According to r²SCAN, an O atom (bonded to 2 In and 1 Ga at 1.85 to 2.14 Å) in underdense amorphous InGaZnO4 of density 4.75 g/cm³ (defect-free, quenched sample 5) (remark: such values missed their lab check; a learned potential made the glass) has a C_Q (e²qQ/h) of ¹⁷O of 3.28 MHz and a quadrupolar asymmetry of 0.54.